crystal; system; theory; smallest-magnitude principal value of the ⁷Li hyperfine tensor [MHz]; intermediate-magnitude principal component of the ⁷Li HFC tensor [MHz]; ⁷Li A-tensor eigenvalue with the largest absolute value [MHz]
wurtzite gallium mononitride; Li_Ga–Mg_Ga pair, charge -1, spin 1, about Cs symmetry, nucleus: Li with 4 N at 1.93 to 2.27 Å, part of the defect, 2.19 Å from the atom with the most spin; DFT-HSE06; 0.74; -1.95; -5.75